Ba2ScSnO6 [P4/mmm]; r²SCAN+D3(BJ)-ATM; volume: 14.3 Å³/atom
LiNbO3-type ZnSnO3 [R3c]; DFT-HSE06; shear modulus (Hill average): 86.13 GPa; Young's modulus (Hill average): 225.4 GPa; elastic constant C11: 339.5 GPa; elastic constant C12: 156.1 GPa; elastic constant C13: 127.1 GPa; elastic constant C33: 278.8 GPa
FeB4 [P6_3/mmc], point defect Ga_B (7-fold site), sublattice concentration 1/32; DFT-HSE06 (remark: doubtful); net spin moment of the cell: 16.32 μB; largest spin moment on one atom: 2.553 μB
Ca3TaN3 [Cmcm]; rSCAN; theoretical smallest direct gap: 0.996 eV
Mo3IrPtAl3 [R3], point defect Ir_Pt⁰, simulation box of 32 atoms; DFT-r2SCAN; density of states within about 0.4 eV of the Fermi level: 0.759 states/eV per atom
Pb2CdO2Cl2 [C2/m], sheet, 1 layer; optB88-vdW; electron effective mass: 0.79 m_e
Cs2AgNbS4 [Fddd], (010) surface, 17.6 Å film; DFT-HSE06; theoretical smallest direct gap: 2.699 eV
Sr2Ag4Zn3In [P-4m2]; DFT-PBEsol (remark: doubtful: it relaxed to a cell whose proportions differ from the given one's by over 8%); density of states within about 0.4 eV of the Fermi level: 0.466 states/eV per atom
CuHg2GaSe4 [I-4], point defect Ni_Ga, sublattice concentration 1/5; DFT-HSE06; theoretical widest gap near the Fermi level: 0.299 eV; theoretical gap between filled and empty levels: 0.299 eV; net spin moment of the cell: 3 μB; largest spin moment on one atom: 1.525 μB
BaNi2Si [Pmmn], (100) surface, 10.0 Å film; DFT (LDA) (remark: doubtful: it includes the strain energy of another functional's geometry); surface energy: 1.30 J/m2
ZrP2O6F2 [P-3], point defect V_P⁰, 33-atom supercell, elemental reference states; HSE06+D3(BJ) (remark: doubtful: it includes the strain energy of another functional's geometry); formation energy: 17.82 eV
NbNiSn [P63/mmc], Zn substituting for Sn, 1 in 12; SOGGA11; density of states within about 0.4 eV of the Fermi level: 0.959 states/eV per atom
LiH2AsOF6 [Imma], point defect Mn_Li, sublattice concentration 1/4; DFT-HSE06 (remark: doubtful: two programs disagree under PBEsol); substitution energy: 2.12 eV
Au2Zn2Al [P2/c], point defect Al_Zn⁰ (12-fold site), 30-atom supercell, elemental reference states; PET-MAD-S 1.6 (machine-learned potential) (remark: doubtful); formation energy: -0.32 eV
BaAuZn2Ge [I4mm], point defect Cd_Au, sublattice concentration 1/5; PBEsol+D3(BJ) (remark: doubtful: it includes the strain energy of another functional's geometry); substitution energy: 0.75 eV
Sc2ZrCo3 [P-3m1], point defect Mn_Co (next to 4 Sc and 4 Zr), sublattice concentration 1/18; DFT-PBEsol; spin polarisation near the Fermi level: 11.87 %; largest spin moment on one atom: 0.510 μB
TaIr2Cu [I4/mmm]; DFT-PBEsol; density of states within about 0.2 eV of the Fermi level: 0.544 states/eV per atom; mean Fermi velocity: 5.298 10⁵ m/s; shear modulus (Hill average): 116.2 GPa; Young's modulus (Hill average): 307.7 GPa; elastic constant C11: 391.4 GPa; elastic constant C12: 208.0 GPa
Cu2HgSnTe4 [I-42m], Cl substituting for Te, 1 in 16; DFT (LDA) (remark: doubtful: it includes the strain energy of another functional's geometry); substitution energy: -0.41 eV
GaAl4P2As3 [I-4m2], (100) face, thickness t = 4.0 Å; GAM; theoretical band gap: 2.15 eV
PbVAsO6 [P312], point defect v_O⁰, simulation box of 27 atoms; DFT-HSE06; theoretical gap between filled and empty levels: 1.984 eV; net spin moment of the cell: 2 μB; largest spin moment on one atom: 0.840 μB
Zr6Fe3Al8Ni [C2], close pair; DFT-r2SCAN (remark: not the ground state); density of states within about 0.4 eV of the Fermi level: 0.758 states/eV per atom; spin polarisation near the Fermi level: -2.99 %; net spin moment of the cell: 7.624 μB; largest spin moment on one atom: 2.572 μB
Be2GeSiP4 [I-4]; MACE-MPA-0+D3(BJ) (machine-learned potential); volume: 16.6 Å³/atom
BaSnS3 [Pnma], (010) face, thickness t = 3.9 Å; DFT-HSE06; theoretical smallest direct gap: 3.838 eV
InGa3PAs3 [Pmm2], Si substituting for Ga (next to 3 As and 1 P), 1 in 12; DFT-PBEsol (remark: doubtful); substitution energy: 1.31 eV
Pt2PdGe [C2/m]; HISS+SOC; density of states within about 0.4 eV of the Fermi level: 0.186 states/eV per atom
Mg2AgGaS4 [I-42m]; SevenNet-0 (machine-learned potential); bulk modulus: 54 GPa
beta-BiTaO4; r²SCAN+rVV10; formation energy: -2.47 eV/atom
CdPo [F-43m], (110) surface, 14.2 Å film; DFT-PBEsol; ionization potential: 4.81 eV
Hf2ZrCoCu2Al3 [Amm2]; PET-OMat-S (machine-learned potential); formation energy: -0.47 eV/atom
MgZrNb2O8 [C2], point defect Mg_Nb⁰ (site 2 of 2), simulation box of 24 atoms; optB86b-vdW; net spin moment of the cell: 3 μB; largest spin moment on one atom: 0.577 μB
La3NdS4F4 [I4mm]; SevenNet-0 (machine-learned potential); volume: 19.0 Å³/atom
Lu2O2Se [P-3m1], (11-20) face, thickness t = 5.6 Å; DFT-HSE06; ionization potential: 4.78 eV